Computed values

* BaS2 in C2/c, (10-1) surface: r2SCAN+rVV10 ionization energy 5.02 eV
* Zn3Mo2O9 in P21/m, (001) surface: r2SCAN meta-GGA specific surface energy 0.50 J/m²
* Tl3MnO4 in P63: r2SCAN meta-GGA (remark: the magnetic order is undecided) total magnetic moment per atom 0.25 μ_B/atom
* Rh2In5 in P63/mmc: r2SCAN meta-GGA width of the energy window where the principal components of Re ε differ in sign 0.00 eV, CIE 1976 a,b chroma 3, L* value 78, redness (a*) -1, b* color value (+ yellow, − blue) 3, lowest of the three principal plasma energies 1.87 eV